Computed values

optB88-vdW run on Ga-Al-Bi compound Ga₃Al₂Bi₅ (space group I4̄m2, no. 119) finished: cell volume per atom = 33.4 A^3/atom
PET-OMat-S (machine-learned potential) run on Ta-Mo-Co compound Ta₂MoCo (space group P4/mmm, no. 123) finished: cell volume per atom = 15.7 A^3/atom